antimonselite (antimony selenide), sodium dopant on an antimony site, Wyckoff 4c, CN = 6 (Se), d_avg = 2.95 Å by DFT-HSE06 => distance from the Na atom to its nearest neighbour, Se (charge 0) 2.90 Å, displacement of the Na atom from the lattice site (charge 0) 0.59 Å, distance from the Na atom to its nearest neighbour, Se (charge -2) 2.88 Å, displacement of the Na atom from the lattice site (charge -2) 0.23 Å
arsenic triselenide (As2Se3) (C2/m), sodium dopant on an arsenic site, 4i Wyckoff site, 3 Se neighbours, mean distance 2.47 Å by r2SCAN+rVV10 => distance from the Na atom to its nearest neighbour, Se (charge 0) 2.93 Å, displacement of the Na atom from the lattice site (charge 0) 0.64 Å, distance from the Na atom to its nearest neighbour, Se (charge -2) 2.88 Å, displacement of the Na atom from the lattice site (charge -2) 0.63 Å
2H-molybdenum diselenide, sodium dopant on a molybdenum site by DFT-HSE06 (remark: this charge state isn't settled) => distance from the Na atom to its nearest neighbour, Se (charge -5) 2.65 Å, displacement of the Na atom from the lattice site (charge -5) 0.02 Å
Na-for-W substitution in a freestanding 2H-phase WSe2 monolayer by DFT-HSE06 (remark: such sites, shapes and spins missed their lab check) => distance from the Na atom to its nearest neighbour, Se (charge -1) 2.70 Å, Bader charge of the Na atom (charge -1) 0.81 e, distance from the Na atom to its nearest neighbour, Se (charge -2) 2.69 Å, Bader charge of the Na atom (charge -2) 0.81 e
cristobalite-like germanium diselenide (I-42d), interstitial sodium atom by DFT-HSE06 (remark: this charge state isn't settled) => distance from the Na atom to its nearest neighbour, Se (charge +1) 2.73 Å, distance from the Na atom to its nearest neighbour, Se (charge -1) 2.71 Å, distance from the Na atom to its nearest neighbour, Se (charge -2) 2.70 Å, distance from the Na atom to its nearest neighbour, Se (charge -3) 2.68 Å
alpha-germanium selenide, interstitial sodium atom by DFT-HSE06 (remark: this charge state isn't settled) => distance from the Na atom to its nearest neighbour, Se (charge +1) 2.61 Å, distance from the Na atom to its nearest neighbour, Se (charge -1) 2.65 Å